We ran HSE06 on the O–vacancy complex (O(i)–V(Si)) in 4H-carborundum (h configuration on the Si sublattice, M(q = 0) = 0 μ_B, M(q = -1) = 1 μ_B) (remark: the same atoms are lower as another defect; the spin is unsure; may be a broken-symmetry spin state) and found that its mass-weighted displacement ΔQ between charge states 0 and -1 is 1.59 amu^½ Å and its maximum ionic displacement between the 0 and -1 charge states is 0.33 Å.